Simulation summary

PET-OMAD-S+D3(BJ) (machine-learned potential) gives In₂ScN₃ in Cmc2₁ a lowest zone-center optical phonon frequency (negative if imaginary) of 90.49 1/cm.

MACE-MPA-0 (machine-learned potential) predicts that Ta₂Mo₄Co₇ in R3m has a lowest zone-center optical phonon frequency (negative if imaginary) of 65.86 1/cm.

DFT-LDA gives B2 IrAl in Pm3̄m (-1% uniaxial strain along [111]) a lowest zone-center optical phonon frequency (negative if imaginary) of 292.0 1/cm.

MACE-MPA-0 (machine-learned potential) predicts that Ga₄TeSeS₂ in Fmm2 has a lowest zone-center optical phonon frequency (negative if imaginary) of -51.17 1/cm.

MACE-MPA-0 (machine-learned potential) predicts that BaPbGe₂O₆ in P4/mmm has a lowest zone-center optical phonon frequency (negative if imaginary) of 38.76 1/cm.

MACE-MPA-0 (machine-learned potential) gives EuPdCdCu in F4̄3m a lowest zone-center optical phonon frequency (negative if imaginary) of 52.43 1/cm.

r²SCAN+D3(BJ) gives InGa2P3 in I-4m2 a lowest zone-center optical phonon frequency (negative if imaginary) of 76.50 1/cm, an orientationally averaged electronic relative permittivity ε_r,∞ of 9.473 and an isotropically averaged refractive index n(λ → ∞) of 3.078.

PET-OMAD-S (machine-learned potential) predicts that lithium selenoindate in I4/mcm has a lowest zone-center optical phonon frequency (negative if imaginary) of -134.2 1/cm.

PET-MAD-S 1.6 (machine-learned potential) gives Mg₃Zn₅Te₈ in Pmm2 (Pmm2 order with 54% unlike pairs) a lowest zone-center optical phonon frequency (negative if imaginary) of 25.95 1/cm.

PET-OMat-S (machine-learned potential) gives an ultrathin sheet of iron monoselenide (+1.5% biaxial strain in its plane) a lowest zone-center optical phonon frequency (negative if imaginary) of 122.9 1/cm.

DFT (PBE) gives HfZrSi₂O₈ in C222 (+1% uniaxial strain along [100]) (remark: doubtful) a lowest zone-center optical phonon frequency (negative if imaginary) of 54.74 1/cm.

PET-OMat-S (machine-learned potential) gives PtPd2NiGe4 in Pm a lowest zone-center optical phonon frequency (negative if imaginary) of 69.61 1/cm.

Stillinger-Weber (force field) gives HgZnTe2 in P-4m2 (+3% biaxial strain in the (110) plane, other dimensions held) a lowest zone-center optical phonon frequency (negative if imaginary) of 67.36 1/cm.

DFT (PBE) gives Sc₂InN₃ in Immm (-1.2% uniaxial strain along [100]) a lowest zone-center optical phonon frequency (negative if imaginary) of 133.2 1/cm, an orientationally averaged electronic relative permittivity ε_r,∞ of 9.503 and an isotropically averaged refractive index n(λ → ∞) of 3.083.

DFT (PBEsol) gives AgCuAl₂ in P6̄m2 a lowest zone-center optical phonon frequency (negative if imaginary) of 73.08 1/cm.

DFT (PBE) predicts that cubic strontium titanium trioxide (-4.5% biaxial strain in the (001) plane, other dimensions held) has a lowest zone-center optical phonon frequency (negative if imaginary) of -160.0 1/cm and an orientationally averaged electronic relative permittivity ε_r,∞ of 6.168. As measured, unstrained SrTiO3 (perovskite, Pm-3m) has an electronic permittivity of 5.2.

rev-vdW-DF2 predicts that SiI4 in P-43m has a lowest zone-center optical phonon frequency (negative if imaginary) of 42.79 1/cm.

DFT (PBEsol) gives hafnium zirconate in Pmmn (+2% biaxial strain in the (001) plane) (remark: doubtful) a lowest zone-center optical phonon frequency (negative if imaginary) of -65.17 1/cm.

DFT (PBE) predicts that titanium monosilicide in Cmmm (+1.5% biaxial strain in the (001) plane) has a lowest zone-center optical phonon frequency (negative if imaginary) of 119.7 1/cm.

DFT-LDA gives germanous oxide in P4/nmm (at 0.5 GPa) a lowest zone-center optical phonon frequency (negative if imaginary) of 132.0 1/cm.

DFT (PBE) gives ZrGeO4 in Pmn21 a lowest zone-center optical phonon frequency (negative if imaginary) of 110.7 1/cm, an orientationally averaged electronic relative permittivity ε_r,∞ of 4.995 and an isotropically averaged refractive index n(λ → ∞) of 2.235.

DFT (PBE) predicts that niobium iron antimonide in F4̄3m has a lowest zone-center optical phonon frequency (negative if imaginary) of 202.0 1/cm.

PET-MAD-S 1.6 (machine-learned potential) predicts that Zr4GeAs7 in Pm has a lowest zone-center optical phonon frequency (negative if imaginary) of 83.84 1/cm.

DFT (PBEsol) predicts that MgZnAl₄O₈ in F4̄3m has a lowest zone-center optical phonon frequency (negative if imaginary) of 202.5 1/cm, an orientationally averaged electronic relative permittivity ε_r,∞ of 3.272, an isotropically averaged refractive index n(λ → ∞) of 1.809 and a signed birefringence (n_ε − n_ω) of 0.000.